When the electron-induced dipolar dissociation of gaseous AlF2Cl into F⁻ and AlFCl⁺ is calculated with PBE0-D3(BJ)//ωB97X-D3(BJ) (remark: not checked against measurements), the thermochemical threshold energy at 0 K is 11.45 eV.
When the reaction InCl(AsH3)(g) + e⁻ → InCl(g) + AsH3⁺(g) + 2e⁻ is calculated with ωB97M-V//ωB97X-D3(BJ) (remark: not checked against measurements), the thermochemical threshold energy at 0 K is 9.85 eV.
We ran CCSD(T)//ωB97X-D3(BJ) on the gas-phase electron-impact dissociative ionization e + C2H → CH⁺ + C + 2e (parent molecule: ethynyl radical) (remark: not checked against measurements) and found that its thermochemical threshold energy at 0 K is 18.10 eV.
We ran ωB97M-V//ωB97X-D3(BJ) on the gas-phase dissociative electron attachment e⁻ + SnMe3Br → SnMe3⁻ + Br (remark: not checked against measurements) and found that its thermochemical threshold energy at 0 K is 2.09 eV.
We ran ωB97M-V//ωB97X-D3(BJ) on the BCl2⁻ + H2O channel of dissociative attachment to BCl2(OH2) in the gas phase (remark: not checked against measurements) and found that its thermochemical threshold energy at 0 K is -1.10 eV.
We ran ωB97M-V//ωB97X-D3(BJ) on the gas-phase dissociative electron attachment e⁻ + ZrCpH → ZrCp + H⁻ (remark: not checked against measurements; a ground state's spin is unsure) and found that its thermochemical threshold energy at 0 K is 2.49 eV.
We ran PBE0-D3(BJ)//ωB97X-D3(BJ) on the GeBrI2 + Br⁻ channel of DEA to gaseous GeBr2I2 (remark: not checked against measurements) and found that its thermochemical threshold energy at 0 K is -0.33 eV.
When the ionizing collision of an electron with a free SbHBr2 molecule producing SbHBr + Br⁺ + 2e is calculated with PBE0-D3(BJ)//ωB97X-D3(BJ) (remark: not checked against measurements), the thermochemical threshold energy at 0 K is 14.50 eV.
When the gas-phase dissociative electron attachment e⁻ + RuF2Cl2 → RuF2Cl + Cl⁻ is calculated with CCSD(T)//ωB97X-D3(BJ) (remark: not checked against measurements; some of this molecule's thresholds have a large triples correction; a ground state's spin is unsure), the thermochemical threshold energy at 0 K is -1.42 eV.
When the gas-phase dissociative ionization e⁻ + SiMeCl2 → SiMeCl + Cl⁺ + 2 e⁻ is calculated with B2GP-PLYP-D3(BJ)//ωB97X-D3(BJ) (remark: not checked against measurements), the thermochemical threshold energy at 0 K is 16.26 eV.
When the gas-phase dissociative electron attachment e⁻ + Mo(NtBu)(NMe2) → Mo(NMe2) + NtBu⁻ is calculated with B2GP-PLYP-D3(BJ)//ωB97X-D3(BJ) (remark: not checked against measurements), the thermochemical threshold energy at 0 K is 4.83 eV.
When the gas-phase dissociative ionization e⁻ + GeMe3(NMe2) → GeMe2(NMe2) + CH3⁺ + 2 e⁻ is calculated with PBE0-D3(BJ)//ωB97X-D3(BJ) (remark: not checked against measurements), the thermochemical threshold energy at 0 K is 13.16 eV.
We ran r2SCAN-D4//ωB97X-D3(BJ) on the gas-phase ion-pair formation e⁻ + TiCpH → TiH⁺ + Cp⁻ + e⁻ (remark: not checked against measurements) and found that its thermochemical threshold energy at 0 K is 9.32 eV.
When the gas-phase electron-impact dissociative ionization e + PO(OH)2 → P(OH)2⁺ + O + 2e is calculated with ωB97M-V//ωB97X-D3(BJ) (remark: not checked against measurements), the thermochemical threshold energy at 0 K is 12.33 eV.
We ran B2GP-PLYP-D3(BJ)//ωB97X-D3(BJ) on the gas-phase dissociative electron attachment e⁻ + GaHMe → GaH + CH3⁻ (remark: not checked against measurements) and found that its thermochemical threshold energy at 0 K is 1.51 eV.
We ran CCSD(T)//ωB97X-D3(BJ) on the TiCl3⁻ + NH3 channel of dissociative attachment to TiCl3(NH3) in the gas phase (remark: not checked against measurements; some of this molecule's thresholds have a large triples correction) and found that its thermochemical threshold energy at 0 K is -0.66 eV.